[PBEsol on HSE06 geometries] polar orthorhombic HfO₂ in Pca2₁, Sr_Hf-Ta_Hf complex, charge 0, spin 1/2, about C1 symmetry, nucleus: Hf with 7 O at 2.02 to 2.25 Å, 2.08 Å from the atom with the most spin (remark: this charge is never the stable one; the electron may be partly the host's own; the isotropic part lacks core polarization): ¹⁷⁷Hf Fermi contact hyperfine interaction = -18.2 MHz, ¹⁷⁷Hf dipolar HFC A_dip (A∥ = A_iso + 2A_dip) = -0.73 MHz
[r2SCAN on HSE06 geometries] HfZrO4 in Pc, Mg on Hf's site next to W on Hf's site, polar orthorhombic phase, Hf and Zr in alternate (001) planes, charge -2, spin 1, about C1 symmetry, nucleus: Hf with 7 O at 2.05 to 2.25 Å, 3.53 Å from the atom with the most spin (remark: hardly checked against measurements for such a metal; the isotropic part lacks core polarization): ¹⁷⁷Hf Fermi contact hyperfine interaction = 3.90 MHz, ¹⁷⁷Hf dipolar HFC A_dip (A∥ = A_iso + 2A_dip) = 0.26 MHz
[r2SCAN on HSE06 geometries] HfSiO4 in I41/amd, Y on Hf's site next to a vacancy of O, charge 0, spin 1/2, about Cs symmetry, nucleus: Hf with 7 O at 2.06 to 2.24 Å, 3.14 Å from the atom with the most spin (remark: this charge is never the stable one; the isotropic part lacks core polarization): ¹⁷⁷Hf Fermi contact hyperfine interaction = -6.94 MHz, ¹⁷⁷Hf dipolar HFC A_dip (A∥ = A_iso + 2A_dip) = 1.92 MHz